Calculated properties

When the (110) facet of Ti2AuCu (P4mm, no. 99) (film thickness 9.0 Å) is calculated with PBEsol, the electronic density of states near the Fermi level (within about 0.2 eV) is 0.846 states/eV per atom.
We ran PBEsol on NbRu2Al (P4/mmm, no. 123) and found that its electronic density of states near the Fermi level (within about 0.2 eV) is 0.310 states/eV per atom and its average band velocity magnitude at EF is 4.424 10⁵ m/s.